Computed values

Crystal, Case, Functional, Remark, Result
bare m-HfO₂(001) surface, "Si atom (in Cl4Si2; bonded to 2 Cl and Si, and to O of the surface; one of 2 alike) of reacted Si2Cl6 (split into Cl4Si2 (on O) and 2 × Cl (on Hf)), adsorbed at a surface density of 0.95 × 10¹⁴ per cm²", HSE06 ΔSCF on r²SCAN+rVV10 geometries, "not checked against measurements; the surface is metastable, as it has a lower form; other products may be lower", Si 2p3/2 binding energy minus that of Si bonded to 3 Cl and Si in gaseous Si₂Cl₆ -2.09 eV
"uncovered (100) face of Si₀.₅Ge₀.₅, reconstructed into asymmetric dimers with primitive (2×2) periodicity", "Si atom (in SiH3; bonded to 3 H, and to Ge of the surface) of reacted Si2H6 (split into SiH3 (on Si) and SiH3 (on Ge)), adsorbed at a surface density of 0.82 × 10¹⁴ per cm²", HSE06 ΔSCF on r²SCAN+rVV10 geometries, not checked against measurements; one random arrangement of the alloy; other products may be lower, Si 2p3/2 binding energy minus that of Si bonded to 3 H and Si in gaseous Si₂H₆ -1.49 eV
pristine tantalum (110) substrate, "Si atom (in H2Si2; bonded to H and Si, and to 4 Ta of the surface; one of 2 alike) of reacted Si2H6 (split into H2Si2 (on Ta) and 4 × H (on Ta)), adsorbed at a surface density of 0.81 × 10¹⁴ per cm²", PBEsol ΔSCF on r²SCAN+rVV10 geometries, not checked against measurements; other products may be lower, Si 2p3/2 binding energy shift with respect to Si bound to 3 H and another Si in gaseous Si₂H₆ (adsorbate-free surface's work function added) -2.83 eV
C-type (bixbyite) In₂O₃(111) without adsorbates, "Si atom (bonded to N and 3 C) of intact adsorbed SiMe3(NMe2), adsorbed at a surface density of 0.56 × 10¹⁴ per cm²", r²SCAN ΔSCF on r²SCAN+rVV10 geometries, not checked against measurements, binding-energy shift ΔEB of the Si 2p3/2 level from that of Si bound to N and 3 C in gaseous (CH3)3SiN(CH3)2 0.44 eV; initial-state contribution to the Si 2p3/2 core-level shift relative to Si bonded to N and 3 C in gaseous SiMe3(NMe2) 1.52 eV; ΔEFS(Si 2p3/2) relative to Si bonded to N and 3 C in gaseous (dimethylamino)trimethylsilane -1.08 eV